DFT results

freestanding (100)-oriented antipolar Pbca ZrO2 thin film with a thickness of 6 cation layers, indexed on a 10.1 × 5.3 × 5.1 Å cell, at -3% biaxial strain, bare
functional: one-shot HSE06 on r2SCAN+rVV10 orbitals and geometries
remark: not checked against measurements; the k-mesh can miss a band edge
electron affinity from the bulk CBM, averaged over both surfaces: 3.13 eV

Si(110), with one H on each top Si atom, etch step (*Si)(*SiH)2SiH + CF2(g) → (*Si)(*SiH)SiH-CF2-*SiH (CF2 inserting into the Si-Si chain bond), 1.25 nm² cell
functional: HSE06-D3(BJ)//r2SCAN+rVV10 with a CCSD(T) cluster correction
remark: not checked against measurements
binding energy of the reactant to the surface (negative if bound): -0.12 eV
ΔE_rxn from isolated reactants to product: -1.36 eV